Simulation summary

YLuAu4O8 (space group I-4), keeping the YLuCu4O8 lattice by r2SCAN -> mean nearest-neighbour distance 2.039 Å, avg. NN distance at the Au site (4 neighbors) 2.015 Å
Cd5ZnS3Se3 (space group P3m1), (10-10) plane strained biaxially by -2.25%, remaining dimensions unchanged by AM05 -> directional harmonic mean hole mass ⟨1/mh*⟩⁻¹ 0.285 m₀